crystal	symmetry	system	theory	remark	result
Bi1 Sb1 Te3	P2/m, no. 10	Cl substituting for Te (Cl_Te), ordered alloy, 1e, local environment 2Sb+4Bi, average bond 3.23 Å	r2SCAN+rVV10	-	chlorine Bader net charge at a total defect charge of +1 -0.71 e
substitutional Cl_N in the TiN(001)-electrode/a-HfO2/TiN(001)-electrode stack	-	at interface 1 in the electrode's terminating plane, bound to 5 Ti, defect density 8.6×10¹³ per cm²	LAK	one site in one model	Bader charge of the Cl atom -0.84 e